At the hybrid DFT (HSE06) level, monoclinic SiMnSe<sub>4</sub> (space group C2/m, no. 12) shows a density of states within about 0.2 eV of the Fermi level of 0.102 states/eV per atom, a spin polarisation near the Fermi level of 69.79 % and a largest spin moment on one atom of 3.716 μB.
According to DFT-PBEsol, CdZnSSe (space group P63mc) (-1% biaxial strain in the (10-10) plane) has an energy relative to the unstrained cell of 1.575 meV/atom and a mean in-plane stress, positive in tension of -0.988 GPa.